Computed values

oxygen vacancy (V_O) close to the interface between amorphous HfO2 and amorphous InGaZnO4, a-HfO2 side of interface 1, d = 1.1 Å / HISS (remark: one site in one model; shallow levels aren't counted; a nearby site is lower; a lower state of another sort isn't counted; a lower structure may be missing) / stable charge state q for any EF in the a-InGaZnO4 gap 2 e
Ge on Ga's site near the interface of amorphous SiO2 on amorphous InGaZnO4 (model 2), 4.1 Å into the amorphous InGaZnO4 from interface 1 / r2SCAN (remark: one site in one model; shallow levels aren't counted) / stable charge state q for any EF in the a-InGaZnO4 gap 1 e
missing O atom with 2 H atoms added, near the boundary of amorphous Al2O3 on amorphous InGaZnO4, a-Al2O3 side of interface 1, d = 0.6 Å / r2SCAN (remark: one site in one model; shallow levels aren't counted; the passivant doesn't stay bonded at the defect) / stable charge state q for any EF in the a-InGaZnO4 gap 4 e